An O vacancy holding one H (charge 0; as H on metal; the missing O was bonded to 1 In, 2 Ga and 1 Zn; nearest metals Ga at 1.8 Å, In at 2.5 Å, Ga at 2.6 Å, Zn at 2.6 Å and Zn at 3.3 Å) in low-density a-InGaZnO4 (ρ = 5.53 g/cm³) was studied in LAK on r2SCAN geometries (remark: not checked against measurements; a learned potential made the glass; it may ionize in a larger cell; this form is never the stable one in HSE06), where its standard deviation of the whole ESR pattern from In, Ga and H hyperfine splittings equals 476.9 mT, its standard deviation of the whole ESR pattern from In, Ga and H hyperfine splittings (without the nucleus that adds most) equals 8.2 mT and its participation ratio of the spin (as a share of a cell of about 170 atoms) equals 0.033. An O vacancy holding two H (charge +1; as two H on metals; the missing O was bonded to 1 In and 3 Zn; nearest metals Zn at 1.8 Å, Zn at 1.9 Å, Zn at 2.1 Å, In at 2.6 Å and Ga at 3.2 Å) in a-In–Ga–Zn–O with cation ratio In:Ga:Zn = 1:1:4 was studied in HSE06 on r2SCAN geometries (remark: not checked against measurements; a learned potential made the glass; this form is never the stable one in HSE06), where its standard deviation of the whole ESR pattern from In, Ga and H hyperfine splittings equals 13.1 mT, its standard deviation of the whole ESR pattern from In, Ga and H hyperfine splittings (without the nucleus that adds most) equals 6.2 mT and its participation ratio of the spin (as a share of a cell of about 160 atoms) equals 0.051. Within HSE06 on r2SCAN geometries, an O vacancy (charge +1; the missing O was bonded to 3 In; nearest metals In at 2.0 Å, In at 2.0 Å, In at 2.2 Å, Zn at 3.2 Å and Zn at 3.2 Å) in amorphous In-Zn-O with In:Zn = 1:5 (remark: not checked against measurements; a learned potential made the glass; it may ionize in a larger cell; this form is never the stable one in HSE06) is found to have a standard deviation of the whole ESR pattern from In, Ga and H hyperfine splittings of 265.7 mT, a standard deviation of the whole ESR pattern from In, Ga and H hyperfine splittings (without the nucleus that adds most) of 53.8 mT and a participation ratio of the spin (as a share of a cell of about 150 atoms) of 0.067. Within r²SCAN, an O vacancy holding one H (charge 0; with one electron trapped on metals) in a-In–Ga–Zn–O with cation ratio In:Ga:Zn = 1:3:2 (remark: not checked against measurements; a learned potential made the glass; such forms are almost never the stable ones; some sites may ionize in a larger cell) is found to have a standard deviation of the whole ESR pattern from In, Ga and H hyperfine splittings (mean over 18 sites) of 138.8 mT, a standard deviation of the whole ESR pattern from In, Ga and H hyperfine splittings (lowest of 18 sites) of 49.4 mT, a standard deviation of the whole ESR pattern from In, Ga and H hyperfine splittings (highest of 18 sites) of 481.3 mT and a scatter (1σ) of the standard deviation of the whole ESR pattern from In, Ga and H hyperfine splittings (over 18 sites) of 105.4 mT. An O vacancy (charge +1; the missing O was bonded to 4 In; nearest metals In at 2.1 Å, In at 2.2 Å, In at 2.6 Å, In at 2.6 Å and In at 3.7 Å) in a-In–Ga–Zn–O with cation ratio In:Ga:Zn = 3:1:1 was studied in HSE06 on r2SCAN geometries (remark: not checked against measurements; a learned potential made the glass; it may ionize in a larger cell; this form is never the stable one in HSE06), where its standard deviation of the whole ESR pattern from In, Ga and H hyperfine splittings equals 268.8 mT, its standard deviation of the whole ESR pattern from In, Ga and H hyperfine splittings (without the nucleus that adds most) equals 95.8 mT and its participation ratio of the spin (as a share of a cell of about 170 atoms) equals 0.065. An O vacancy (charge +1; the missing O was bonded to 3 Ga; nearest metals Ga at 1.8 Å, Ga at 1.8 Å, Ga at 2.4 Å, Ga at 3.3 Å and Zn at 3.4 Å) in amorphous In-Ga-Zn oxide (In:Ga:Zn = 1:2:1) was studied in LAK on r2SCAN geometries (remark: not checked against measurements; a learned potential made the glass; this form is never the stable one in HSE06), where its standard deviation of the whole ESR pattern from In, Ga and H hyperfine splittings equals 51.7 mT, its standard deviation of the whole ESR pattern from In, Ga and H hyperfine splittings (without the nucleus that adds most) equals 18.9 mT and its participation ratio of the spin (as a share of a cell of about 170 atoms) equals 0.046. Within HSE06 on r2SCAN geometries, an O vacancy (charge +1; the missing O was bonded to 3 In and 1 Ga; nearest metals In at 2.1 Å, In at 2.2 Å, In at 2.5 Å, Ga at 3.2 Å and Ga at 3.2 Å) in amorphous In-Ga-O with In:Ga = 1:1 (remark: not checked against measurements; a learned potential made the glass; this form is never the stable one in HSE06) is found to have a standard deviation of the whole ESR pattern from In, Ga and H hyperfine splittings of 246.3 mT, a standard deviation of the whole ESR pattern from In, Ga and H hyperfine splittings (without the nucleus that adds most) of 93.6 mT and a participation ratio of the spin (as a share of a cell of about 180 atoms) of 0.054. An O vacancy (charge +1; the missing O was bonded to 3 In and 1 Ga; nearest metals Ga at 1.9 Å, In at 2.3 Å, In at 2.5 Å, In at 2.8 Å and In at 3.5 Å) in a-In–Ga–Zn–O with cation ratio In:Ga:Zn = 10:1:1 was studied in LAK on r2SCAN geometries (remark: not checked against measurements; a learned potential made the glass; this form is never the stable one in HSE06), where its standard deviation of the whole ESR pattern from In, Ga and H hyperfine splittings equals 57.0 mT, its standard deviation of the whole ESR pattern from In, Ga and H hyperfine splittings (without the nucleus that adds most) equals 19.3 mT and its participation ratio of the spin (as a share of a cell of about 180 atoms) equals 0.052. Within LAK on r2SCAN geometries, an O vacancy holding two H (charge +1; as one H on metal and a hydroxyl; the missing O was bonded to 3 Ga; nearest metals Ga at 1.8 Å, Ga at 1.9 Å, Ga at 2.3 Å, Zn at 2.8 Å and Ga at 3.0 Å) in amorphous Ga-Zn-O with Ga:Zn = 5:1 (remark: not checked against measurements; a learned potential made the glass; this form is never the stable one in HSE06) is found to have a standard deviation of the whole ESR pattern from In, Ga and H hyperfine splittings of 119.3 mT, a standard deviation of the whole ESR pattern from In, Ga and H hyperfine splittings (without the nucleus that adds most) of 4.9 mT and a participation ratio of the spin (as a share of a cell of about 170 atoms) of 0.027. An O vacancy (charge +1; the missing O was bonded to 2 In, 1 Ga and 1 Zn; nearest metals Zn at 1.6 Å, In at 1.9 Å, In at 2.4 Å, Ga at 2.6 Å and Ga at 3.7 Å) in a-In–Ga–Zn–O with cation ratio In:Ga:Zn = 2:3:1 was studied in HSE06 on r2SCAN geometries (remark: not checked against measurements; a learned potential made the glass; it may ionize in a larger cell; this form is never the stable one in HSE06), where its standard deviation of the whole ESR pattern from In, Ga and H hyperfine splittings equals 611.3 mT, its standard deviation of the whole ESR pattern from In, Ga and H hyperfine splittings (without the nucleus that adds most) equals 15.3 mT and its participation ratio of the spin (as a share of a cell of about 170 atoms) equals 0.028. Within r²SCAN, an O vacancy holding one H (charge 0; as H on metal; the missing O was bonded to 1 Ga and 3 Zn; nearest metals Ga at 1.7 Å, Zn at 2.2 Å, Zn at 2.3 Å, Zn at 2.7 Å and Zn at 3.3 Å) in amorphous Ga-Zn-O with Ga:Zn = 1:5 (remark: not checked against measurements; a learned potential made the glass; it may ionize in a larger cell; this form is never the stable one in HSE06) is found to have a standard deviation of the whole ESR pattern from In, Ga and H hyperfine splittings of 67.0 mT, a standard deviation of the whole ESR pattern from In, Ga and H hyperfine splittings (without the nucleus that adds most) of 2.2 mT and a participation ratio of the spin (as a share of a cell of about 150 atoms) of 0.046. Within LAK on r2SCAN geometries, an O vacancy (charge +1; the missing O was bonded to 1 In and 2 Zn; nearest metals Zn at 1.9 Å, Zn at 1.9 Å, In at 2.3 Å, Zn at 2.8 Å and Zn at 3.1 Å) in amorphous In-Ga-Zn oxide (In:Ga:Zn = 5:1:6) (remark: not checked against measurements; a learned potential made the glass; it may ionize in a larger cell; this form is never the stable one in HSE06) is found to have a standard deviation of the whole ESR pattern from In, Ga and H hyperfine splittings of 22.4 mT, a standard deviation of the whole ESR pattern from In, Ga and H hyperfine splittings (without the nucleus that adds most) of 16.8 mT and a participation ratio of the spin (as a share of a cell of about 160 atoms) of 0.083. An O vacancy (charge +1; the missing O was bonded to 3 In and 1 Zn; nearest metals In at 2.0 Å, Zn at 2.1 Å, In at 2.3 Å, In at 2.3 Å and In at 3.7 Å) in a-In–Ga–Zn–O with cation ratio In:Ga:Zn = 2:1:1 was studied in r²SCAN (remark: not checked against measurements; a learned potential made the glass; it may ionize in a larger cell; this form is never the stable one in HSE06), where its standard deviation of the whole ESR pattern from In, Ga and H hyperfine splittings equals 158.8 mT, its standard deviation of the whole ESR pattern from In, Ga and H hyperfine splittings (without the nucleus that adds most) equals 86.7 mT and its participation ratio of the spin (as a share of a cell of about 170 atoms) equals 0.130. An O vacancy (charge +1; the missing O was bonded to 3 Ga; nearest metals Ga at 1.7 Å, Ga at 2.0 Å, Ga at 2.1 Å, Ga at 2.8 Å and Ga at 3.4 Å) in a-In–Ga–Zn–O with cation ratio In:Ga:Zn = 1:4:1 was studied in LAK on r2SCAN geometries (remark: not checked against measurements; a learned potential made the glass; this form is never the stable one in HSE06), where its standard deviation of the whole ESR pattern from In, Ga and H hyperfine splittings equals 83.7 mT, its standard deviation of the whole ESR pattern from In, Ga and H hyperfine splittings (without the nucleus that adds most) equals 18.1 mT and its participation ratio of the spin (as a share of a cell of about 170 atoms) equals 0.036. An O vacancy (charge +1; the missing O was bonded to 1 In, 1 Ga and 1 Zn; nearest metals Ga at 1.6 Å, In at 2.0 Å, Zn at 2.4 Å, Zn at 3.2 Å and Zn at 3.3 Å) in a-In–Ga–Zn–O with cation ratio In:Ga:Zn = 1:1:2 was studied in HSE06 on r2SCAN geometries (remark: not checked against measurements; a learned potential made the glass; this form is never the stable one in HSE06), where its standard deviation of the whole ESR pattern from In, Ga and H hyperfine splittings equals 103.9 mT, its standard deviation of the whole ESR pattern from In, Ga and H hyperfine splittings (without the nucleus that adds most) equals 71.1 mT and its participation ratio of the spin (as a share of a cell of about 160 atoms) equals 0.038. An O vacancy holding one H (charge 0; with one electron trapped on metals) in amorphous In-Ga-O with In:Ga = 1:5 was studied in r²SCAN (remark: not checked against measurements; a learned potential made the glass; such forms are almost never the stable ones; some sites may ionize in a larger cell; some sites aren't minima in HSE06), where its standard deviation of the whole ESR pattern from In, Ga and H hyperfine splittings (mean over 13 sites) equals 284.0 mT, its standard deviation of the whole ESR pattern from In, Ga and H hyperfine splittings (lowest of 13 sites) equals 114.3 mT, its standard deviation of the whole ESR pattern from In, Ga and H hyperfine splittings (highest of 13 sites) equals 663.5 mT and its scatter (1σ) of the standard deviation of the whole ESR pattern from In, Ga and H hyperfine splittings (over 13 sites) equals 183.3 mT. An O vacancy (charge +1; the missing O was bonded to 1 Ga and 2 Zn; nearest metals Zn at 1.6 Å, Zn at 2.0 Å, Ga at 2.8 Å, Ga at 3.2 Å and Ga at 3.4 Å) in amorphous Ga-Zn-O with Ga:Zn = 1:1 was studied in HSE06 on r2SCAN geometries (remark: not checked against measurements; a learned potential made the glass; this form is never the stable one in HSE06), where its standard deviation of the whole ESR pattern from In, Ga and H hyperfine splittings equals 3.2 mT, its standard deviation of the whole ESR pattern from In, Ga and H hyperfine splittings (without the nucleus that adds most) equals 2.7 mT and its participation ratio of the spin (as a share of a cell of about 160 atoms) equals 0.032. Within HSE06 on r2SCAN geometries, interstitial H (charge 0; as H on metal; nearest metals Zn at 1.9 Å, In at 2.1 Å, In at 2.4 Å, Zn at 2.8 Å and In at 3.3 Å) in a-In–Ga–Zn–O with cation ratio In:Ga:Zn = 3:1:2 (remark: not checked against measurements; a learned potential made the glass; the structure isn't a minimum in HSE06; this form is never the stable one in HSE06) is found to have a standard deviation of the whole ESR pattern from In, Ga and H hyperfine splittings of 38.0 mT, a standard deviation of the whole ESR pattern from In, Ga and H hyperfine splittings (without the nucleus that adds most) of 19.7 mT and a participation ratio of the spin (as a share of a cell of about 170 atoms) of 0.036. An O vacancy holding two H (charge +1; as H2; the missing O was bonded to 4 Ga; nearest metals Ga at 1.9 Å, Ga at 2.2 Å, Ga at 2.3 Å, Ga at 2.3 Å and Ga at 3.3 Å) in amorphous In-Ga-O with In:Ga = 1:2 was studied in r²SCAN (remark: not checked against measurements; a learned potential made the glass; this form is never the stable one in HSE06), where its standard deviation of the whole ESR pattern from In, Ga and H hyperfine splittings equals 73.1 mT, its standard deviation of the whole ESR pattern from In, Ga and H hyperfine splittings (without the nucleus that adds most) equals 15.8 mT and its participation ratio of the spin (as a share of a cell of about 180 atoms) equals 0.042. Within r²SCAN, an O vacancy (charge +1; the missing O was bonded to 1 Ga and 2 Zn; nearest metals Zn at 1.7 Å, Ga at 1.9 Å, Zn at 2.5 Å, Zn at 3.4 Å and Zn at 3.4 Å) in amorphous Ga-Zn oxide (Ga:Zn = 1:2) (remark: not checked against measurements; a learned potential made the glass; this form is never the stable one in HSE06) is found to have a standard deviation of the whole ESR pattern from In, Ga and H hyperfine splittings of 20.4 mT, a standard deviation of the whole ESR pattern from In, Ga and H hyperfine splittings (without the nucleus that adds most) of 0.2 mT and a participation ratio of the spin (as a share of a cell of about 160 atoms) of 0.053. Within r²SCAN, interstitial H (charge 0; as H on metal; nearest metals Zn at 1.7 Å, In at 2.7 Å, In at 2.9 Å, Zn at 2.9 Å and In at 3.5 Å) in a-In–Ga–Zn–O with cation ratio In:Ga:Zn = 5:1:3 (remark: not checked against measurements; a learned potential made the glass; the structure isn't a minimum in HSE06; this form is never the stable one in HSE06) is found to have a standard deviation of the whole ESR pattern from In, Ga and H hyperfine splittings of 20.4 mT, a standard deviation of the whole ESR pattern from In, Ga and H hyperfine splittings (without the nucleus that adds most) of 9.9 mT and a participation ratio of the spin (as a share of a cell of about 170 atoms) of 0.033. Within r²SCAN, an O vacancy (charge +1; the missing O was bonded to 4 In; nearest metals In at 2.2 Å, In at 2.3 Å, In at 2.3 Å, In at 2.4 Å and In at 3.6 Å) in amorphous In-Ga oxide (In:Ga = 3:1) (remark: not checked against measurements; a learned potential made the glass; it may ionize in a larger cell; this form is never the stable one in HSE06) is found to have a standard deviation of the whole ESR pattern from In, Ga and H hyperfine splittings of 130.6 mT, a standard deviation of the whole ESR pattern from In, Ga and H hyperfine splittings (without the nucleus that adds most) of 85.8 mT and a participation ratio of the spin (as a share of a cell of about 180 atoms) of 0.138. An O vacancy holding one H (charge 0; as H on metal; the missing O was bonded to 3 In; nearest metals In at 1.6 Å, In at 2.1 Å, In at 2.4 Å, In at 3.1 Å and In at 3.8 Å) in amorphous form of In2O3 was studied in HSE06 on r2SCAN geometries (remark: not checked against measurements; a learned potential made the glass; this form is never the stable one in HSE06), where its standard deviation of the whole ESR pattern from In, Ga and H hyperfine splittings equals 224.5 mT, its standard deviation of the whole ESR pattern from In, Ga and H hyperfine splittings (without the nucleus that adds most) equals 140.2 mT and its participation ratio of the spin (as a share of a cell of about 180 atoms) equals 0.054. An O vacancy (charge +1; the missing O was bonded to 1 In and 2 Ga; nearest metals Ga at 1.8 Å, In at 1.9 Å, Ga at 2.9 Å, In at 3.0 Å and Zn at 3.3 Å) in amorphous In-Ga-Zn oxide (In:Ga:Zn = 4:2:3) was studied in HSE06 on r2SCAN geometries (remark: not checked against measurements; a learned potential made the glass; this form is never the stable one in HSE06), where its standard deviation of the whole ESR pattern from In, Ga and H hyperfine splittings equals 306.1 mT, its standard deviation of the whole ESR pattern from In, Ga and H hyperfine splittings (without the nucleus that adds most) equals 27.6 mT and its participation ratio of the spin (as a share of a cell of about 170 atoms) equals 0.045. Within LAK on r2SCAN geometries, an O vacancy (charge +1; the missing O was bonded to 3 In and 1 Zn; nearest metals In at 2.0 Å, In at 2.3 Å, Zn at 2.4 Å, In at 2.4 Å and Zn at 3.2 Å) in a-In–Ga–Zn–O with cation ratio In:Ga:Zn = 4:1:1 (remark: not checked against measurements; a learned potential made the glass; it may ionize in a larger cell; this form is never the stable one in HSE06) is found to have a standard deviation of the whole ESR pattern from In, Ga and H hyperfine splittings of 288.4 mT, a standard deviation of the whole ESR pattern from In, Ga and H hyperfine splittings (without the nucleus that adds most) of 41.0 mT and a participation ratio of the spin (as a share of a cell of about 170 atoms) of 0.056. Interstitial H (charge 0; as a hydroxyl; nearest metals Ga at 2.1 Å, Ga at 2.5 Å, Ga at 2.6 Å, Ga at 3.0 Å and Ga at 3.0 Å) in amorphous form of Ga2O3 was studied in r²SCAN (remark: not checked against measurements; a learned potential made the glass; it may ionize in a larger cell; this form is never the stable one in HSE06), where its standard deviation of the whole ESR pattern from In, Ga and H hyperfine splittings equals 99.4 mT, its standard deviation of the whole ESR pattern from In, Ga and H hyperfine splittings (without the nucleus that adds most) equals 10.2 mT and its participation ratio of the spin (as a share of a cell of about 180 atoms) equals 0.033. An O vacancy (charge +1; the missing O was bonded to 3 In and 1 Ga; nearest metals Ga at 1.5 Å, In at 1.9 Å, In at 2.3 Å, In at 2.9 Å and Ga at 3.7 Å) in amorphous In-Ga-Zn oxide (In:Ga:Zn = 3:2:1) was studied in LAK on r2SCAN geometries (remark: not checked against measurements; a learned potential made the glass; this form is never the stable one in HSE06), where its standard deviation of the whole ESR pattern from In, Ga and H hyperfine splittings equals 86.8 mT, its standard deviation of the whole ESR pattern from In, Ga and H hyperfine splittings (without the nucleus that adds most) equals 38.5 mT and its participation ratio of the spin (as a share of a cell of about 170 atoms) equals 0.056. Within LAK on r2SCAN geometries, an O vacancy (charge +1; the missing O was bonded to 1 In, 1 Ga and 2 Zn; nearest metals Ga at 1.9 Å, Zn at 2.0 Å, Zn at 2.3 Å, In at 2.8 Å and Ga at 3.5 Å) in a-In–Ga–Zn–O with cation ratio In:Ga:Zn = 1:3:6 (remark: not checked against measurements; a learned potential made the glass; this form is never the stable one in HSE06) is found to have a standard deviation of the whole ESR pattern from In, Ga and H hyperfine splittings of 41.3 mT, a standard deviation of the whole ESR pattern from In, Ga and H hyperfine splittings (without the nucleus that adds most) of 8.3 mT and a participation ratio of the spin (as a share of a cell of about 150 atoms) of 0.058.